Calculated properties

At the HSE level, HgMnSSe (Cm) (remark: not the ground state) shows a mean separation ⟨d⟩ between manganese and its 4 closest neighbors of 2.514 Å.